Calculated properties

[DFT-PBEsol] InMgZr2 (space group P4/mmm), Sn_In center, 1 in 8: DOS near E_F (about ±0.4 eV) = 0.823 states/eV per atom
[r2SCAN+SOC] CsCl-type InPd, Be_Pd center, 1 in 16: DOS near E_F (about ±0.4 eV) = 0.313 states/eV per atom
[r2SCAN+SOC] GaNb4Se2Te6 (space group Imm2): DOS near E_F (about ±0.4 eV) = 0.416 states/eV per atom
[DFT-r2SCAN] N2WZr (space group P-6m2), Ti_Zr center, 1 in 8: DOS near E_F (about ±0.4 eV) = 0.371 states/eV per atom
[r2SCAN+rVV10] ordered In2.5Al0.5NAs2 (space group P3m1), neutral H_i center, 36-atom cell: DOS near E_F (about ±0.4 eV) = 0.104 states/eV per atom
[DFT (LDA)] Al3Nb2Rh (space group P63/mmc): DOS near E_F (about ±0.4 eV) = 0.585 states/eV per atom
[DFT-r2SCAN] Mg3RhAl3Si2 (space group P31m), neutral Si-on-Mg antisite, 54-atom cell: DOS near E_F (about ±0.4 eV) = 0.318 states/eV per atom
[SG4] ordered Ta2W0.5Mo2.5 (space group P4/mmm): DOS near E_F (about ±0.4 eV) = 0.618 states/eV per atom
[DFT-r2SCAN] Bi3Ca5 (space group P63/mcm), Cd_Bi center, 1 in 12: DOS near E_F (about ±0.4 eV) = 0.310 states/eV per atom
[WC] Ca2Cu4PSi3 (space group P4mm): DOS near E_F (about ±0.4 eV) = 0.259 states/eV per atom
[DFT (LDA)] O8Pd3Sb (space group R-3m), neutral H_i center, 24-atom cell: DOS near E_F (about ±0.4 eV) = 0.343 states/eV per atom
[TASK] Ba2NaO9Ta3 (space group P-3m1), neutral Ba_i center, 30-atom cell: DOS near E_F (about ±0.4 eV) = 0.201 states/eV per atom